Simulation summary

Fe5In3O12 (#162) by r2SCAN+U -> largest atomic moment 4.06 μB, magnetisation 0.08 T, lead of parallel spins over the best other order -194 meV per magnetic atom
GaP3N6 (#19) by r2SCAN+rVV10 -> formation energy -0.6 eV/atom
Li2C2O4·10H2O (#2) by r2SCAN+rVV10 -> formation energy -1.2 eV/atom
Hg3Cd4Te6I2(2 0 1) slab (#8) by r2SCAN+rVV10 -> surface energy 0.3 J/m2
LiReO4 (#186) by r2SCAN -> shear modulus 6 GPa, Young's modulus 17 GPa
Mg2SiSe4 (#82) by AFQMC on cohesion (against r2SCAN+rVV10) -> correction by AFQMC to the cohesive energy -0.09 eV per atom
trigonal Cs3Sb2Br9 (P-3m1), (01-11) surface by r2SCAN -> surface energy 0.1 J/m2
InTaS4 (P2/c) by HSE06+D3 -> net magnetic moment 0.0 μB/atom
NaAlTe2 (#122) by r2SCAN -> shear modulus 8 GPa, Young's modulus 21 GPa
PbSn6GeS8 (#146), without spin polarization by r2SCAN+rVV10 -> density 4.99 g/cm³, cohesive energy 3.74 eV/atom
BaAuInO4 (#140) by r2SCAN -> formation energy -1.5 eV/atom
AgCuF4 (P21) by r2SCAN -> largest atomic moment 0.71 μB, magnetisation 0.00 T